First-principles data

Compound & Case & Functional & Remark & Result \\
\hline
a free-standing (001) film of 6 cation layers cut from non-polar orthorhombic (Pbcn) Hf0.5Zr0.5O2 & indexed on a 5.0 × 5.7 × 5.2 Å cell, Hf and Zr in alternate planes, with 2 H2O taken up on each face per 28 Å² cell & r2SCAN on r2SCAN+rVV10 geometries & not checked against measurements; sensitive to the arrangement of H & magnitude of the vacuum potential step across the slab 0.01 eV \\
freestanding (111)-oriented nonpolar Pbcn HfO$_{2}$ thin film with a thickness of 5 cation layers & indexing cell 4.9 Å × 5.7 Å × 5.2 Å, H$_{2}$O uptake of 2 per 48 Å² per side & r2SCAN+rVV10 & not checked against measurements; sensitive to the arrangement of H & magnitude of the vacuum potential step across the slab 0.00 eV; ionisation energy change ΔIE from the bare film (bulk band-edge reference, two-face average) -0.11 eV \\
isolated slab with 8 metal-atom layers built from bulk ferroelectric Pca21 ZrO$_{2}$ in the (110) orientation & c as the polar axis, uptake of 1 HF per surface in a 37 Å² cell & PBEsol on r2SCAN+rVV10 geometries & not checked against measurements; sensitive to the arrangement of H & magnitude of the vacuum potential step across the slab 0.00 eV \\